First-principles data

Q: What does HSE06 give for Rh$_\text{Sc}$ in cubic scandia (Wyckoff 8a site, 6-fold coordinated by O, mean neighbour distance 2.12 Å)?
A: The distance from the Rh atom to its nearest neighbour, O (charge +4) is 1.91 Å, the displacement of the Rh atom from the lattice site (charge +4) is 0.01 Å, the distance from the Rh atom to its nearest neighbour, O (charge +2) is 1.96 Å, the displacement of the Rh atom from the lattice site (charge +2) is 0.00 Å, the distance from the Rh atom to its nearest neighbour, O (charge +1) is 1.98 Å and the displacement of the Rh atom from the lattice site (charge +1) is 0.00 Å.

Q: What does HSE06 give for Rh$_\text{Hf}$ in baddeleyite-type hafnia (remark: this charge state isn't settled)?
A: The distance from the Rh atom to its nearest neighbour, O (charge -5) is 1.94 Å and the displacement of the Rh atom from the lattice site (charge -5) is 1.32 Å.

Task: estimate the HSE06 result for Rh$_\text{Pb}$ in tetragonal PTO.
Answer: distance from the Rh atom to its nearest neighbour, O (charge +1) 1.95 Å, displacement of the Rh atom from the lattice site (charge +1) 1.04 Å, distance from the Rh atom to its nearest neighbour, O (charge 0) 2.01 Å, displacement of the Rh atom from the lattice site (charge 0) 1.64 Å, distance from the Rh atom to its nearest neighbour, O (charge -1) 2.03 Å and displacement of the Rh atom from the lattice site (charge -1) 1.54 Å